{"formula": "IrSi (iridium silicide)", "sg": "Pnma, No. 62", "case": "Cu impurity, chemical potentials bounded by the elemental phases or spontaneous vacancy formation, competing compounds not considered", "xc": "RPBE on r²SCAN geometries", "remark": "the same calculation in r2SCAN missed its lab check; this route is in doubt", "equilibrium activation energy Q for diffusion via Ir vacancies in the Ir-rich limit, measured from its lowest-energy site [eV]": 4.42, "Q (V_Ir mechanism, equilibrium, Si-rich, from the most stable site) [eV]": 3.10}